| Crystal | Space group | Case | Functional | Remark | Result |
|---|---|---|---|---|---|
| Ba2NI | R-3m | - | WC | doubtful: it includes the strain energy of another functional's geometry | formation energy -1.21 eV/atom |
| In5P2As2Sb | Cm | - | DFT-PBEsol | - | Debye temperature derived from elastic moduli 245.7 K |
| BaAu2SnSe4 | I222 | - | PET-OMat-S (machine-learned potential) | - | average volume per atom 30.6 Å³ per atom |
| monoclinic ordered Hf₀.₅Zr₀.₅O₂ | Pc | -0.5% isotropic strain within the (001) plane | HSE06+BSE | - | binding energy of the lowest zero-momentum exciton 0.564 eV; lowest dipole-allowed exciton energy 5.324 eV; index of refraction n at a wavelength of 589 nm accounting for electron-hole attraction 2.300 |
| defect chalcopyrite Ga₂CdS₄ | I-4 | - | DFT-HSE06 | - | formation energy -0.82 eV/atom |
| monoclinic HfCd₃Mg₃O₈ | C2/m | - | DFT-PBEsol | - | average volume per atom 12.3 Å³ per atom |
| cinnabar-type CdTe | - | +2.4% isotropic strain within the (10-10) plane | DFT-PBEsol | - | wavenumber of the lowest-lying optical phonon at the Brillouin zone centre (negative if imaginary) 14.40 cm-1 |
| orthorhombic V₅Ge | Cmmm | 15 GPa | DFT-HSE06 | - | average DOS within approximately ±0.2 eV of the Fermi level 0.492 states/eV per atom |
| rhombohedral Al₂MgTe₄ | R-3m | - | PBEsol+D3 | - | hole conductivity effective mass (directional harmonic mean) 1.245 m_0; polycrystalline shear modulus in the Voigt-Reuss-Hill approximation 13.89 GPa; E_VRH 36.34 GPa; single-crystal elastic constant C11 66.91 GPa; single-crystal elastic constant C12 31.71 GPa |
| tetragonal PbLi₂GeSe₄ | I-42m | - | rev-vdW-DF2 | - | single-crystal elastic constant C13 28.74 GPa; single-crystal elastic constant C33 40.49 GPa; single-crystal elastic constant C44 18.65 GPa; Poisson's ratio (Voigt–Reuss–Hill average) 0.305; speed of sound (longitudinal, polycrystalline) 3.386 km s⁻¹; transverse sound velocity vt of the polycrystalline aggregate 1.793 km s⁻¹ |
| TiPd2Cu | I4/mmm | - | DFT-PBEsol | - | formation energy -0.55 eV/atom |
| orthorhombic CdZn₂O₃ | Immm | - | DFT-PBEsol | - | average volume per atom 12.3 Å³ per atom |